Calculated properties

r²SCAN gives the As–B complex (AsN–BGa) in GaN (charge +4, C1 symmetry, local vibrational mode: the highest of 5 found about its light atoms, an asymmetric N-B-N stretch) (remark: further local modes may be missing) a Δω<sub>harm</sub> (¹¹B→¹⁰B at defect B) of 37.3 cm-1 and a harmonic wavenumber shift Δν for ¹⁵N-for-¹⁴N substitution at one nitrogen atom 1.44 Å from the defect's boron of -9.9 cm-1.